Calculated properties

| crystal | space group | system | theory | remark | result |
|---|---|---|---|---|---|
| β-Ga$_{2}$O$_{3}$ | - | substitutional strontium impurity at the gallium site (SrGa), charge 0, spin 1/2, on the Ga site with 6 O at a mean 2.00 Å, about C1 symmetry, nucleus: Ga with 6 O at 1.93 to 2.06 Å, 4.1 Å from the atom with the most spin | r2SCAN on HSE06 geometries | a lower, rearranged state exists; the isotropic part lacks core polarization; in a test radical the isotropic part was over 25% off the all-electron value | Fermi contact term for ⁶⁹Ga -32.8 MHz; ⁶⁹Ga anisotropic hyperfine parameter b (A∥ = a + 2b) 1.92 MHz |
| monoclinic ZrO$_{2}$ | - | substitutional magnesium impurity at the zirconium site (MgZr), spin-polarized, total moment 1 μB at charge state -1 and 0 μB at charge state -2 | DD-r2SCAN | one charge is never the lowest (negative U) | (−1/−2) charge transition level above the VBM 1.48 eV; (−1/−2) charge transition level below the CBM 4.53 eV |
| (101) face of alpha-cristobalite SiO$_{2}$ carrying 4.9 hydroxyls per square nanometre as single silanols | - | Zr atom (bonded to 4 O, and to O of the surface) of intact adsorbed Zr(OEt)4, θ = 0.61 nm⁻² | HSE06 ΔSCF on r2SCAN+rVV10 geometries | not checked against measurements; less sure for a transition metal in a compound | core-level Zr 3d5/2 binding-energy shift (relative to Zr bonded to 4 O in gaseous Zr(OEt)4) 0.28 eV |
| Ru growth on Ru(10$\bar{1}$1) by thermal ALD with sequential pulses of Ru(DMPD)(EtCp) (DER) and NH$_{3}$ | - | doses: 10 Pa for 2 s then 100 Pa for 10 s, with 5 s purges, dmpd: 2,4-dimethylpentadienyl | a mean-field microkinetic model on rev-vdW-DF2 (worse than guessing on published processes) | this model missed its lab check; the model has no sink for the precursor's carbon, so any that stays limits growth; no growth of Ru, with solid C favoured; that may be false, as this functional puts deposition too far uphill | net growth per cycle (GPC) of Ru at 100 °C 0.00 atoms/nm²; net growth per cycle (GPC) of Ru at 200 °C 0.00 atoms/nm²; net growth per cycle (GPC) of Ru at 300 °C 0.00 atoms/nm² |
| cubic La$_{2}$O$_{3}$ | Ia$\bar{3}$ | copper interstitial (Cu$_{i}$) | HSE06 | a lower state may be missing; the carriers may be the host's own; less sure for a partly filled d or f shell; r2SCAN misplaces the host's 4f levels; the host's gap may be too narrow; this method missed its lab check | (+3/+2) charge transition level above the VBM 0.49 eV; (+3/+2) charge transition level below the CBM 4.45 eV; (+2/+1) charge transition level above the VBM 1.17 eV; (+2/+1) charge transition level below the CBM 3.78 eV; (+1/−1) charge transition level above the VBM 4.30 eV; (+1/−1) charge transition level below the CBM 0.64 eV |
| theta-Al$_{2}$O$_{3}$ | - | substitutional nitrogen impurity at the oxygen site (NO), at the O site with 3 Al neighbors (average distance 1.79 Å), spin moment 1 μB in the 0 charge state and 0 μB in the -1 charge state, with the -1 charge state in a metastable structure | r²SCAN | such values missed their lab check | emission FWHM at 0 K for electron capture in charge state 0 0.74 eV; FWHM at 0 K of the luminescence from hole capture by a centre of charge -1 0.71 eV |
| ferroelectric orthorhombic HfO$_{2}$ | - | scandium–magnesium defect pair (ScHf–MgHf), charge 0, spin 1/2, about C1 symmetry, nucleus: Hf with 7 O at 2.03 to 2.26 Å, 4.61 Å from the atom with the most spin | HSE06 | a lower, rearranged state exists; the electron may be partly the host's own | Voronoi spin population of the atom 0.002 electrons; integrated p spin density inside the atomic PAW sphere 0.001 electrons |
| gaseous Co(NH2) | - | name: amidocobalt | G0W0@ωB97X-D3(BJ)//ωB97X-D3(BJ) | not checked against measurements; spin-contaminated | binding energy of occupied level 13, counted from the highest, with levels of like energy grouped 15.2 eV; binding energy of occupied level 14, counted from the highest, with levels of like energy grouped 24.9 eV |
| zinc blende AlN with Zn on 12.5% of the cation sites and W on 4.17% of the cation sites | - | stress-free, one quasi-random Al40Zn6W2N48 cell | LDA | not checked against measurements | lattice parameter a 4.384 Å |
| bare (10$\bar{1}$0) surface of wurtzite ZnO | - | reaction WF5* → WF4* + F* (further dissociation; following WF6 → WF5* + F*; the grafted W is bonded to one O of the surface), 1.34 nm² surface cell | r2SCAN+rVV10 | not checked against measurements | activation energy referenced to an intermediate 0.61 eV; reverse activation energy from an intermediate 0.54 eV |
| SiH3N(CH3)2 adsorbed on Ni-terminated δ-Ni2Si(100) (axes b < a < c) precovered with 5.7 CO per nm² | - | 1.05 nm² cell | rev-vdW-DF2 | the layer rearranges into a higher form than its reference, and a lower one may exist; an adsorbed state may be short-lived; it may split as it lands | d(Si_ads–Ni_surf), shortest 2.28 Å; d(H_ads–Ni_surf), shortest 1.56 Å; intra-adsorbate C–N bond length 1.46 Å; intra-adsorbate N–Si bond length 1.74 Å; r$_{max}$(Si–H), adsorbate-internal bonds 1.74 Å |
| amorphous In-Ga-Zn oxide (In:Ga:Zn = 5:1:3) | - | O atom (bonded to 2 In, 1 Ga and 1 Zn; 3.11 Å from the defect) at an O vacancy (charge +2; the missing O was bonded to 2 In and 1 Ga; nearest metals In at 1.4 Å, In at 2.5 Å, Zn at 2.9 Å, Ga at 3.0 Å and Zn at 3.3 Å) | r²SCAN | not checked against measurements; a learned potential made the glass; includes a lasting rearrangement of the glass; without the cell's charged background, about 0.2 eV higher per unit of positive charge; with the core hole its sign may differ | initial-state O 1s core-level shift (CLS) from the mean O binding energy in the defect-free film 0.49 eV; initial-state ΔBE(O 1s) vs. the same atom without the defect -0.49 eV |
| perovskite (SrTiO$_{3}$)_8 cell with 1 O missing and Er occupying 2 of the Ti positions | - | stress-free P1 cell, most stable ordering found, pseudocubic frame with a ≤ b ≤ c | PBEsol | not checked against measurements; the cell is polar, so this may be a frozen ferroelectric's response; omits the quantum motion that keeps real SrTiO3 non-polar; includes local shifts around the defects | ionic polarisation using formal charges 13.8 μC/cm² |
| diamond cubic Si | Fd$\bar{3}$m | tellurium–arsenic defect pair (TeSi–AsSi), spin-polarized, total moment 1 μB at charge state +2 and 0 μB at charge state +1 | r²SCAN | it has rearranged away from the named sites; the pair isn't bound at some charges; one charge would lose its carrier to a band; such values missed their lab check | reorganisation energy λ for q = +1, starting at the q = +2 equilibrium geometry 0.24 eV |
| antipolar orthorhombic (Pbca) ZrO2 with uncompensated vacancies on 3.12% of the O sites | - | clamped to the polar phase's (001) plane at 0% biaxial strain, in its own lowest orientation, Zr32O62 cell | HSE06 on r2SCAN+rVV10 geometries | not checked against measurements | total energy relative to the ferroelectric orthorhombic (Pca2_1) film -9.8 meV per formula unit |
| O vacancy near the interface of SiO$_{2}$ on the ±c polar faces of 4H-SiC | - | a-SiO$_{2}$, 0.7 Å from interface 2 with the C-terminated (000$\bar{1}$) face of 4H-SiC | HSE06 | one site in one model; one charge is only metastable; the defect moves or rebonds away from this site; this method missed its lab check | trap energy E$_{T}$ − E$_{V}$ for the 0/-2 transition, with E$_{V}$ of 4H-SiC 3.61 eV; trap energy E$_{T}$ − E$_{V}$ for the -1/-2 transition, with E$_{V}$ of 4H-SiC 3.26 eV |
| polar orthorhombic (Pca21) HfO$_{2}$ with Ca on 3.12% of the cation sites and W on 3.12% of the cation sites | - | zero external stress, one Hf$_{30}$CaWO$_{64}$ SQS supercell, one domain, index 1 for the long axis and 3 for the polar axis, pointing along P relative to fluorite | r2SCAN+rVV10 | not checked against measurements | elastic stiffness C$_{44}$ 95 GPa; elastic stiffness C$_{55}$ 94 GPa; elastic stiffness C$_{66}$ 135 GPa |
| adsorbate-free Si(001)-(2×1) | - | reaction C (second layer) + Si (top layer) → C (top layer) + Si (second layer) (direct exchange between the top two layers; the two bonded atoms swap places directly, with no adatom or vacancy to help), 2.36 nm² surface cell | transition-state theory on r2SCAN+rVV10 | not checked against measurements; a bare dimer is flat rather than buckled in some state; a structure isn't fully relaxed; its electronic state is in doubt; the reference surface relaxed to a lower form | log10[k(400 °C)/s⁻¹] -0.4; log10[k(600 °C)/s⁻¹] 2.8; log10[k(800 °C)/s⁻¹] 4.8; log10[k(1000 °C)/s⁻¹] 6.1 |
| gaseous W(vtms)(CO)4⁻ | - | doublet, rearranged, anion of: tetracarbonyl(vinyltrimethylsilane)tungsten | ωB97X-D3(BJ) | - | Hirshfeld charge q(W) 0.06 e; Hirshfeld N$_{α}$ − N$_{β}$ for the W atom 0.31 |
| the reaction NH3* + O* → NH2* + OH* on Al/Ru-terminated RuAl(110) | - | - | harmonic transition-state theory on r2SCAN+rVV10//rev-vdW-DF2 | the same calculation in rev-vdW-DF2 missed its lab check on barriers; the barrier may be too low, as DFT didn't follow the whole path; the slab's lower magnetic state isn't used | base-10 logarithm of the per-site forward rate constant in s⁻¹ at 200 °C and unit coverages 0.2; base-10 logarithm of the per-site forward rate constant in s⁻¹ at 300 °C and unit coverages 2.2; base-10 logarithm of the per-site forward rate constant in s⁻¹ at 400 °C and unit coverages 3.7; log10 of the site-normalized backward rate constant in s⁻¹ at unit coverages, 300 °C 6.4 |
| an O vacancy near the interface of ZrO2/SiO2 on Si(001) | - | 0.8 Å into the amorphous SiO2 from interface 3, the second interface of SiO2 with ZrO2, at a site bonded to 1 Si + 2 Zr | HISS | one site in one model; shallow levels aren't counted; a nearby site is lower; a lower state of another sort isn't counted | thermodynamically stable charge state with the Fermi level at the Si valence band maximum 2 e; defect charge state with the Fermi level at the Si conduction band edge 0.00 e |
| w-AlN | - | zirconium–carbon defect pair (ZrAl–CN), charge +1, spin 1/2, about C3v symmetry, nucleus: N with 4 Al at 1.90 to 1.96 Å, 5.08 Å from the atom with the most spin | r2SCAN on HSE06 geometries | in a test radical the isotropic part was over 25% off the all-electron value | isotropic hyperfine parameter A$_{iso}$ of ¹⁴N 1.28 MHz; dipolar hyperfine coupling T of ¹⁴N (A∥ = A$_{iso}$ + 2T) 0.70 MHz |
| polar orthorhombic (Pca21) ZrO$_{2}$ with Ti on 12.5% of the cation sites | - | (111) thin film, in-plane biaxial strain -2%, one Zr$_{28}$Ti$_{4}$O$_{64}$ quasirandom supercell, homogeneous ferroelectric switching along the polar/spacer layer-exchange path | HSE06 on r2SCAN+rVV10 geometries | - | calculated band gap (at the transition state) 4.77 eV |
| a-In-Ga-O (cation ratio In:Ga = 3:1) | - | In atom (bonded to 6 O at 2.07 to 2.38 Å), pristine, quenched model 7 | r²SCAN | such values missed their lab check, which had only other elements; a learned potential made the glass | C_Q (e²qQ/h) of ¹¹⁵In 208 MHz; quadrupolar asymmetry parameter η$_{Q}$ 0.74 |
| the aqueous cleavage of the Si-C bond of Si(OSiH3)(OH)2-CH3 (a cluster model of a low-k organosilicate) by F⁻ with NH4⁺ | - | 3 further explicit waters, etchant at 1 mol/L, its parts already together, associative path | LC-ωPBE-D3(BJ)/SMD//B3LYP-D4 | this method missed its lab check | ΔG(separated reactants → reactant complex) at 25 °C 21.2 kJ/mol; activation free energy from the separated reactants to the first transition state (Si–F bond formation) at 25 °C 58.5 kJ/mol; Gibbs energy of the addition intermediate at 25 °C measured from the isolated reactants 44.7 kJ/mol; ΔG$_{TS2}$ relative to the free reactants (Si-C breaking with H transfer, T = 25 °C) 177.0 kJ/mol; ΔG(separated reactants → product complex) at 25 °C -59.5 kJ/mol |
| the reaction SiI3N(C(CH3)(NCH3))(CH3)* → SiI2N(C(CH3)(NCH3))(CH3)* + I* on Ni/Si-terminated NiSi(010) (axes b < a < c) | - | - | r2SCAN+rVV10//rev-vdW-DF2 | not checked against measurements; a lower, chelated state may have been missed | ΔE$_{rxn}$ (species adsorbed separately) -1.79 eV |
| bare β-Si$_{3}$N$_{4}$ (0001) surface | - | Co atom (in C12H9Co2O6; bonded to 5 C and Co; one of 2 alike) of reacted dicobalt hexacarbonyl tert-butylacetylene (split into C12H9Co2O6 (on N and Si) and H (on N)), θ = 0.67 nm⁻² | PBEsol ΔSCF on r2SCAN+rVV10 geometries | not checked against measurements; the surface is metastable, as it has a lower form; other products may be lower; less sure for a transition metal in a compound | core-level Co 2p3/2 binding-energy shift (relative to Co bonded to 5 C and Co in gaseous CCTBA) -0.98 eV |
| amorphous multicomponent oxide with In, Ga and Zn cations in a mole ratio of 2:1:2 | - | H atom (of a hydroxyl; nearest O at 0.969 and 2.34 Å; its O has Zn at 1.99 Å (which has 4 O), Ga at 2.05 Å (6 O), Zn at 2.08 Å (5 O)) at interstitial H (charge +1; as a hydroxyl; nearest metals Zn at 2.3 Å, Ga at 2.5 Å, Zn at 2.5 Å, In at 2.7 Å and Ga at 2.9 Å) | r²SCAN | such values missed their lab check, which had only other elements; a learned potential made the glass | C_Q(²H) 0.289 MHz; quadrupolar asymmetry parameter η$_{Q}$ 0.07 |
| La atom dissolved interstitially in amorphous Zn$_{2}$SiO$_{4}$ | - | in charge state +3, mean value across supercells | DD-PBE0 on r2SCAN geometries | not checked against measurements; a learned potential made the glass; a lower path may be missing | energy barrier to migrate 10 Å from the most stable site 3.80 eV |
| amorphous In-Ga-Zn oxide (In:Ga:Zn = 2:3:1) | - | In atom (bonded to 5 O; 3.59 Å from the defect) at interstitial H (charge -1; as H on metal; nearest metals Zn at 1.7 Å, Zn at 2.0 Å, In at 2.4 Å, In at 2.8 Å and Ga at 3.6 Å) | r²SCAN | such values missed their lab check, which had only other elements; a learned potential made the glass; usually not the lowest form at this charge; includes a lasting rearrangement of the glass | C_Q (e²qQ/h) of ¹¹⁵In 200 MHz; quadrupolar asymmetry parameter η$_{Q}$ 0.78 |
| zircon-type HfSiO$_{4}$ | - | vacancy–titanium defect pair (VO–TiHf), q = +2 | r²SCAN | such values missed their lab check | defect-induced change in the 1s binding energy of one oxygen atom 2.0 Å from the center of the defect (initial-state model, relative to the perfect crystal) 0.73 eV; O 1s core-electron binding energy shift ΔCEBE referenced to defect-free bulk (initial-state model, mean of 2 atoms at a distance of 2.2 Å from the defect centre) 0.81 eV; O 1s core-electron binding energy shift ΔCEBE referenced to defect-free bulk (initial-state model, mean of 2 atoms at a distance of 2.3 Å from the defect centre) 0.68 eV; defect-induced change in the 1s binding energy of one oxygen atom 2.9 Å from the center of the defect (initial-state model, relative to the perfect crystal) 0.81 eV; defect-induced change in the 1s binding energy of one oxygen atom 3.0 Å from the center of the defect (initial-state model, relative to the perfect crystal) 1.39 eV; defect-induced change in the 2p binding energy of one silicon atom 3.2 Å from the center of the defect (initial-state model, relative to the perfect crystal) 0.74 eV |
| the reaction Rh(CH2CHCH2)3(g) + 9/4 chd(g) → Rh(s) + 15/4 C6H6(g) + 21/4 H2(g) | - | chd: 1,3-cyclohexadiene | optB88-vdW//rev-vdW-DF2 | this method missed its lab check, putting depositions too far uphill | ΔE$_{elec}$ of reaction -1.45 eV; reaction free energy at 200 °C with each gas at 1 bar -5.63 eV; reaction free energy at 300 °C with each gas at 1 bar -6.29 eV; reaction free energy at 400 °C with each gas at 1 bar -6.97 eV |